First-principles data

We ran r2SCAN+rVV10 on wurtzite CdSe (No. 186) and found that its formation energy is -0.7 eV/atom. In the lab, CdSe (P63mc) shows a formation enthalpy of -143.8 kJ/mol (α, 298.15 K, second law evaluation, transpiration vapour pressure).
When ScO (No. 59) is calculated with r2SCAN, from the elastic constants, the longitudinal sound speed of a polycrystal is 7.80 km/s, the shear sound speed of a polycrystal is 4.10 km/s and the Debye temperature from the elastic constants is 558 K.
When Hf2NiAl3 (No. 166) is calculated with r²SCAN, the density is 8.53 g/cm³, the energy above competing phases is 11 meV/atom, the cohesive energy is 5.28 eV/atom and the states at Fermi level is 0.32 per eV per atom.
When CsNa2PS4 (No. 121) is calculated with an optimally tuned hybrid (PBE-based), the tuned share of exact exchange at short range is 36.1 % and the spread of the Wannier function that it's tuned on is 3.31 Å².